DFT results

[r²SCAN] strontium rhenium oxide Sr4Re6O19 in P-3m1 (remark: the magnetic order is undecided): net magnetization = 0.31 μB/atom
[r²SCAN+rVV10] calcium copper tantalum nitride Ca2CuTa3N6 in R-3m: net magnetization = 0.00 μB/atom
[r²SCAN] strontium titanium oxide SrTiO3 in R3c: net magnetization = 0.00 μB/atom
[r²SCAN] TiTaO4 in Cmmm: net magnetization = 0.15 μB/atom
[r²SCANh] In5IrO8SSi2Sn in I4: net magnetization = 0.00 μB/atom
[r²SCAN+rVV10] Mg3Pd(OH)6Cl2 in C2/m: net magnetization = 0.00 μB/atom
[r²SCAN] As3Sc4Te in Cmmm: net magnetization = 0.00 μB/atom
[GGA-PBEsol] La8Mg2P3S6 in R-3m: net magnetization = 0.00 μB/atom
[r²SCAN] Ag3AuBe2Se8Si2 in P-4: net magnetization = 0.00 μB/atom
[r²SCAN+U] NaNiO2 in Pmmn: net magnetization = 0.00 μB/atom
[r²SCANh] rutile TiO2 in P42/mnm: net magnetization = 0.00 μB/atom
[HSE] KLaCu2B2S6 in P1: net magnetization = 0.00 μB/atom
[r²SCAN+rVV10] CdBe4Se5 in I-4m2: net magnetization = 0.00 μB/atom
[r²SCAN] Rb8AuIn11 in R-3c: net magnetization = 0.00 μB/atom
[r²SCAN] potassium tungsten oxide K12WO6 in R-3: net magnetization = 0.00 μB/atom
[GGA-PBEsol] B6C6LiMgNa2 in P312: net magnetization = 0.00 μB/atom